Calculated properties

bond scission of adsorbed CNH2 that gives CNH* and H* on molybdenum (111) / optB88-vdW//rev-vdW-DF2 (remark: not checked against measurements) / ΔrE for separately adsorbed species -0.41 eV
H/Si(001)-(2×1), reaction Si2H6(g) + H* → SiH3* + SiH4(g) (exchange with a surface group; the molecule's Si atom gives one of its own H atoms to the leaving group, and takes the surface's) at a surface Si atom, 2.36 nm² cell / transition-state theory on RPBE//r²SCAN+rVV10 (remark: not checked against measurements) / log10(rate/s⁻¹) per free site from the gas at 1 Torr, 400 °C -12.5 / log10(rate/s⁻¹) per free site from the gas at 1 Torr, 600 °C -9.0 / log10(rate/s⁻¹) per free site from the gas at 1 Torr, 800 °C -6.8 / log10(rate/s⁻¹) per free site from the gas at 1 Torr, 1000 °C -5.2
Al2O3/Al0.25Ga0.75N(0001) stack, O atom (bonded to 3 Al at 1.85 to 1.90 Å; 2.4 Å from the defect's centre; 1.3 Å into the amorphous Al2O3 from the interface at the N face (000-1) of Al0.25Ga0.75N) at an O vacancy (charge +1; spin moment 1 μB; 3.2 Å into the amorphous Al2O3 from the interface at the N face (000-1) of Al0.25Ga0.75N) in a stack / HSE06 ΔSCF (remark: atoms' shifts narrowly missed their lab check; one small model of the interface; the glass has partly ordered; the mean of any spin-split line) / defect-induced shift in the O 1s binding energy of the same atom 0.58 eV
aqueous C2H5N4⁺ ion, singlet, protonated at ring N ×2; ligand, in any protonation state: 3-amino-1,2,4-triazole / B3LYP-D4/C-PCM with no outer waters / highest vibrational wavenumber in the harmonic approximation 3678 cm^-1
gas-phase dissociative ionization e⁻ + SrCp → Sr⁺ + Cp + 2 e⁻ / B2GP-PLYP-D3(BJ)//ωB97X-D3(BJ) (remark: not checked against measurements) / thermochemical threshold Eth(0 K) 8.71 eV
cubic ruthenium aluminide in Pm-3m, Pt on Al's site at the antiphase boundary on (112), with a shift of 1/2[11-1], after sliding sideways from the ideal structure / PBEsol on r²SCAN geometries (remark: not checked against measurements; may be too low, as whole planes slid) / segregation energy at the site closest to the fault plane (negative = bound) -1.040 eV
hexagonal HfRuP in P-62m / PBEsol + Boltzmann transport (remark: the same calculation in r2SCAN missed its lab check; the phonons aren't converged; the lattice has imaginary phonons at 295 K in one or more functionals; the mean free path is too short for Boltzmann transport to be reliable) / ρa(673 K), phonon-limited 688 μΩ cm / phonon-limited electrical resistivity along c at 673 K 153 μΩ cm / direction-averaged phonon-limited resistivity at 673 K 318 μΩ cm
Ruddlesden-Popper phase Sr2TiO4 with 1 Sn substituted for Ti in a cell of 4 formula units, stress-free, space group P4/m / r²SCAN+rVV10 (remark: not checked against measurements) / normalized projection of the VBM onto O atoms 0.98 / fractional contribution of titanium to the conduction band edge 0.95
amorphous Si3N4 surface with 4.3 NH2 nm⁻² and 4.3 NH nm⁻², reaction N-H* + HfCpCl3 → N-Hf(C5H5)Cl2* + HCl (HfCpCl3 = trichloro(cyclopentadienyl)hafnium) at a full inhibitor layer of acetylacetone (enol) (bound by Hacac + NH2* → C5H7O2* + NH3; 3.4 per nm²), less one molecule per cell,, 1.16 nm² cell / HSE06-D3(BJ)//r²SCAN+rVV10 (remark: not checked against measurements; its edge-sharing tetrahedra may be unusually reactive; one patch of a glass that a learned potential made; the separated products may be too high; the slab has a lower form) / ΔEr for non-interacting reactants going to non-interacting products 1.28 eV
bare TiN(100), full inhibitor layer of pyridine (bound by pyridine → C5H4N* + ½ H2), 1.78 nm² cell, 4.5 molecules per nm² / rev-vdW-DF2//r²SCAN+rVV10 (remark: r2SCAN+rVV10 missed its lab check on layers' densities and losses; its electronic state is in doubt) / average energy change of the reaction per molecule -0.62 eV / ΔE_rxn for re-adsorbing the most weakly bound molecule -0.32 eV
4H-silicon carbide in P63mc, chromium interstitial (Cr(i)), in the lowest form on its migration path / HSE06 (remark: a doubtful electronic state; not checked against measurements) / defect relaxation volume for q = 0 7.3 Å3
cubic Ni2TaAl in Fm-3m, r2SCAN structure / LAK (remark: the lattice has imaginary phonons at 295 K in one or more functionals) / specific Sharvin conductance, (001) plane 0.580 ×10¹⁵ S/m² / specific Sharvin conductance, (110) plane 0.614 ×10¹⁵ S/m² / specific Sharvin conductance, (111) plane 0.646 ×10¹⁵ S/m²
half-Heusler MgAuSn in F-43m, r2SCAN structure / HSE06 / average carrier speed at the Fermi level 12.4 ×10⁵ m/s
substrate-free HfO2 film with a thickness of 3 cation layers, cut parallel to the (110) plane of the polar Pca21 crystal, polar axis c, bare / r²SCAN+rVV10 (remark: not checked against measurements; it may have no barrier to the lower form; only metastable) / surface stress along the 5.04 Å cell edge (tensile positive) -1.73 N/m / surface stress f⊥ (perpendicular to the 5.04 Å cell edge, positive for tension) 3.74 N/m / shear surface stress along the 5.04 Å cell edge (absolute value) 0.58 N/m
reaction Ru(acac)3* + H* → Ru(acac)2* + Hacac* on Ru/Si-terminated CsCl-type RuSi(110), Hacac: acetylacetone (enol), acac: acetylacetonate / rev-vdW-DF2 (remark: this method puts whole depositions too far uphill) / ΔrE for separately adsorbed species -1.37 eV
gas-phase dissociation InMe2(OtBu) → InMe2 + OtBu / B2GP-PLYP-D3(BJ)//ωB97X-D3(BJ) (remark: not checked against measurements) / BDE(0 K) 3.55 eV